DFT results

Sn<sub>2</sub>TlBr<sub>5</sub> (space group I4/mcm), (102) surface plane, outermost layer Sn, subsurface Br
functional: r²SCAN+rVV10
E<sub>surf</sub>: 0.21 J/m^2

Sr2CoSi2O7 (space group P-421m), (100) surface, ending in O over Sr
functional: r²SCAN+U
E<sub>surf</sub>: 1.31 J/m^2

V<sub>4</sub>SnS<sub>8</sub> (space group F-43m), (110) surface plane, outermost layer S (out of VS), subsurface half a plane of S, V (out of VS), SnV<sub>2</sub>S<sub>4</sub>, VS, 2 S, VS and SnV<sub>2</sub>S<sub>4</sub>
functional: DFT (r2SCAN)
E<sub>surf</sub>: 0.54 J/m^2

B2 ScIr (space group Pm-3m), (100) surface, ending in half a plane of Sc over Ir
functional: DFT (r2SCAN)
E<sub>surf</sub>: 2.51 J/m^2